## CdHgSSe (space group Ima2)
PBE0 results
remark: doubtful: it includes the strain energy of another functional's geometry
configurational energy (Pmm2 ordering taken as zero): -0.219 meV atom⁻¹